Simulation summary

Compound & Space group & Case & Functional & Work function [eV] \\
\hline
Ni$_{2}$PtRu(100) surface & I$\bar{4}$m2, #119 & 3.6 Å thick film & GGA-PBEsol & 5.34 \\